Simulation summary

Q: What does DFT-PBEsol give for AlCd2AgSe4 (P1) (P1 order with 58% unlike pairs)?
A: The volume is 26.1 Å³/atom.

Task: estimate the mBJ result for RhCs3F6 (C2/m).
Answer: calculated smallest direct gap 3.932 eV

Task: estimate the N12 result for Os4Sr2GeP3 (Amm2) (at 9 GPa).
Answer: density of states within about 0.2 eV of the Fermi level 0.359 states/eV per atom

Task: estimate the DFT-PBEsol result for W2SO5 (P4mm) (+3.6% shear strain between [001] and [110]) (remark: doubtful: it relaxed to a cell whose proportions differ from the given one's by over 8%).
Answer: calculated smallest direct gap 0.579 eV

Task: estimate the DFT (LDA) result for Mo4S2Te3Se3 (Pm) (remark: doubtful: it includes the strain energy of another functional's geometry).
Answer: energy of formation -0.63 eV/atom

Task: estimate the DFT-HSE06 result for V3Ti3C4 (P3m1).
Answer: density of states within about 0.2 eV of the Fermi level 0.293 states/eV per atom, spin polarisation near the Fermi level 15.35 % and largest spin moment on one atom 0.949 μB

Q: What does PBEsol+D3(BJ) give for Al5P2As3 (I-4m2)?
A: The calculated band gap is 1.32 eV.

Q: What does DFT-PBEsol give for TaYO4 (Cmc2_1) (+3% uniaxial strain along [001])?
A: The mean electron mass is 1.53 m_e.